formula & symmetry & system & method & remark & ΔE$_{f}$ [eV] \\
\hline
In3GaSe2S2 & P3m1 & neutral S-on-Se antisite (site 2 of 2), 32-atom cell, from the pure elements & LDA & doubtful: it includes the strain energy of another functional's geometry & -0.27 \\
LaMnSi & P4/nmm, #129 & neutral Mn vacancy, 24-atom simulation cell, with respect to the elemental phases & PBEsol & - & 1.43 \\
FePtPd$_{2}$Ni$_{4}$ & Pmm2, #25 & neutral Ni vacancy (site 2 of 4), biaxially strained by -0.5% in the (010) plane (tetragonal {100}), cell of 32 atoms, relative to the elemental phases & PET-OMat-S (machine-learned potential) & - & 1.23 \\
ordered YAl$_{0.5}$In$_{0.5}$N$_{2}$ & R3m, #160 & neutral Y self-interstitial, 32-atom simulation cell, with respect to the elemental phases & PBEsol & doubtful & 2.97 \\
PtIn2 & Fm-3m & neutral Pt vacancy, 24-atom cell, In-rich & PBEsol & - & 0.52 \\
ordered W$_{0.5}$Mo$_{0.5}$Ru$_{3}$ & P-6m2, #187 & neutral interstitial N, 24-atom simulation cell, with respect to the elemental phases & MACE-MPA-0 (machine-learned potential) & - & 0.77 \\
ScInO3 & R-3 & neutral In-on-Sc antisite, 40-atom cell, from the pure elements & SevenNet-l3i5 (machine-learned potential) & - & 4.91 \\
ordered Ga$_{0.25}$Al$_{0.75}$P$_{0.75}$As$_{0.25}$ & R3m, #160 & neutral P vacancy (next to 1 Al and 3 Ga), 32-atom simulation cell, with respect to the elemental phases & PBE & doubtful: it includes the strain energy of another functional's geometry & 2.94 \\
ordered Na$_{0.8}$Li$_{0.2}$F & R-3m, #166 & neutral Na vacancy (site 1 of 2), 30-atom simulation cell, with respect to the elemental phases & SevenNet-0 (machine-learned potential) & - & 5.25 \\
MgCu$_{4}$Sn & F-43m, #216 & neutral Mg vacancy, 24-atom simulation cell, with respect to the elemental phases & PBEsol & - & 1.82 \\
YTh$_{3}$ & Pm-3m, #221 & neutral Th vacancy, 32-atom supercell, Th-rich conditions & PBEsol & - & 1.97 \\
Pt$_{5}$InP & P4/mmm, #123 & neutral P vacancy, 28-atom simulation cell, with respect to the elemental phases & PBE & - & 3.19 \\
Ga3AlO6 & R3 & neutral Ga-on-Al antisite, 40-atom cell, from the pure elements & PBE & doubtful: it includes the strain energy of another functional's geometry & 3.25 \\
ordered Ge$_{0.5}$SiSn$_{0.5}$C & I-4m2, #119 & neutral Ge-on-Si antisite, 30-atom simulation cell, with respect to the elemental phases & LDA & doubtful: it includes the strain energy of another functional's geometry & 0.38 \\
BaScO$_{2}$I & Cmcm, #63 & neutral Ba vacancy, 30-atom simulation cell, with respect to the elemental phases & r2SCAN+rVV10 & doubtful: it includes the strain energy of another functional's geometry & 9.81 \\
211 MAX phase Zr$_{2}$AlC & - & neutral Zr vacancy, 32-atom simulation cell, with respect to the elemental phases & PET-OMat-S (machine-learned potential) & - & 4.92 \\
cubic Laves phase CaAl$_{2}$ & - & neutral Ca-on-Al antisite, 24-atom supercell, Al-rich conditions & PBEsol & - & 2.47 \\
KNi2In9 & P6/mmm & neutral Ni vacancy, 24-atom cell, from the pure elements & PBEsol & - & 0.76 \\
delta-molybdenum mononitride & P6$_{3}$mc, #186 & neutral N self-interstitial, 32-atom supercell, Mo-rich conditions & revPBE & doubtful: it includes the strain energy of another functional's geometry & 8.13 \\
SnSi2Ge3 & P1 & neutral Si-on-Ge antisite (site 1 of 6), 24-atom cell, from the pure elements & PBE & doubtful & 0.12 \\
orthorhombic PbHgPt$_{10}$Si$_2$ & Pmmm, No. 47 & neutral Pb antisite on the Pt site (site 3 of 4), 28-atom supercell, referenced to the pure elements & SevenNet-l3i5 (machine-learned potential) & - & 0.81 \\
YSc$_{2}$N$_{3}$ & P2/m, #10 & neutral N vacancy (site 3 of 4), 24-atom simulation cell, with respect to the elemental phases & MACE-MPA-0 (machine-learned potential) & - & 3.17 \\
TaNb$_{2}$P$_{3}$ & Cm, #8 & neutral Ta vacancy (site 1 of 2), 36-atom simulation cell, with respect to the elemental phases & PBEsol & doubtful & 4.43 \\
NbWTe4 & P-6m2 & neutral W-on-Nb antisite, 24-atom cell, from the pure elements & LDA & doubtful: it includes the strain energy of another functional's geometry & 1.25 \\